Formula, System, Method, Remark, E(top layer) − E(layer 9) [eV], Energy of the atom in the second layer relative to the ninth layer [eV], "Segregation energy from layer 9 to layer 3 (between dimer rows), negative if favorable [eV]", "E(layer 3, under a dimer row) − E(layer 9) [eV]", "Fourth-layer segregation energy between the dimer rows, referenced to the ninth layer, negative if favourable [eV]", "E_seg(9→4), site below a dimer row, negative = favourable [eV]"
"H-covered Si(001)-2×1, strained by +3.0% in its plane", "neutral C atom on Si's site, 2.51 nm² cell", r2SCAN+rVV10, this method missed its lab check, -1.09, -0.41, 0.56, -0.64, 0.32, -0.45
Cl-covered Ge(001)-2×1, "neutral Sn atom on Ge's site, 1.28 nm² cell", rev-vdW-DF2//r2SCAN+rVV10, r2SCAN+rVV10 missed its lab check, -0.25, -0.03, -0.14, 0.03, -0.10, 0.07